Crystal & Symmetry & System & Theory & Result \\
\hline
Zr3W3N4 (100) & C2, no. 5 & d_slab = 3.9 Å & r2SCAN meta-GGA & vacuum work function 3.24 eV \\
L12 VIr3 & - & substitutional Mg on the vanadium site, dopant: Mg, 25% & AM05 & DOS within ~0.4 eV of EF 0.704 states/eV per atom \\
Mg2CdZnO4 & I-42m, no. 121 & - & DFT (PBEsol) & CBM effective mass 0.23 m_e \\
ZrTi2Ru3 (110) & P4/mmm, no. 123 & d_slab = 4.4 Å & DFT (PBEsol) & surface energy γ 2.39 J m⁻² \\